{"compound": "LuInV2O8", "space_group": "I-4", "method": "PBEsol+U", "LuVO4–InVO4 mixing energy (I41/a endmembers as reference) [meV atom⁻¹]": 1.190}